DFT results

| formula | space group | system | theory | calculated band gap [eV] |
|---|---|---|---|---|
| Be3Cd2S5 | #119 | - | HSE12s | 3.57 |
| URbO3Cl | #11 | - | SOGGA11-X | 6.25 |
| PtSn3S2Se6 | #10 | - | rev-vdW-DF2 | 0.25 |
| HgGeH6 | #225 | - | MN12-SX | 0.00 |
| Cs2AgBr7 | I4/mmm | - | DD-RSH-CAM | 1.60 |
| ordered Hf0.5Ti0.5Rh3 | #123 | (001) biaxial strain, ε = +1.2% | HSE06 | 0.00 |
| NiRbCsC2 | #187 | - | r²SCAN | 0.78 |
| VAu4 | C2/m | +2.4% shear strain between [010] and [100] | HSE06 | 0.00 |